Calculated properties

evGW0@PBEsol predicts that MgZrSi2O7 (C2) has a theoretical minimum direct band gap of 7.474 eV. DFT (PBEsol) predicts that Ba2SrTi3O9 (Cm) (+4.5% shear strain between [001] and [100]) has a theoretical minimum direct band gap of 2.348 eV. HSE06+D3 predicts that C2H12B2N2 (P2_1/c) (at a pressure of 6 GPa) has a theoretical minimum direct band gap of 7.982 eV. Measurements on MgSiO3 (enstatite, Pbca) at ambient pressure find a band gap of 8.8 eV (300 K, normal-incidence specular reflectance). DFT (PBEsol) predicts that post-perovskite magnesium metasilicate (at a pressure of 3 GPa) has a theoretical minimum direct band gap of 5.035 eV. B3PW91 predicts that BiAs7S12 (Pm) (under biaxial strain of -0.8% in the (010) plane) has a theoretical minimum direct band gap of 2.093 eV. HSE06 hybrid DFT predicts that Ga2SiO5 (Cmcm) has a theoretical minimum direct band gap of 5.508 eV and a median optical transition energy E_med of 13.40 eV. DFT-LDA predicts that C18H12F4 (P-1) (ε_[010] = +1%, uniaxial) has a theoretical minimum direct band gap of 1.594 eV. RS-DDH predicts that C23H12F3NO6S4 (P-1) (at a pressure of 2 GPa) has a theoretical minimum direct band gap of 2.211 eV.